Calculated properties

orthorhombic Zn₈S₄Se₃Te in Pmm2, neutral S_{Se} (site 2 of 2), vs. pure elements, 32 atoms/cell
functional: r²SCAN
energy of formation: -0.27 eV

ZrGe2Si3N8 in Cc, neutral Si-on-Ge antisite (site 1 of 2), 28-atom cell, from the pure elements
functional: HSE
energy of formation: -2.19 eV

Sc2HfS4 in Cmmm, neutral S vacancy (4-fold site), 28-atom cell, from the pure elements
functional: r²SCAN
energy of formation: 4.42 eV

Sr2Ta5O9 in P4/mmm, neutral Ta vacancy (6-fold site), 32-atom cell, from the pure elements
functional: SevenNet-l3i5 (machine-learned potential)
energy of formation: 1.77 eV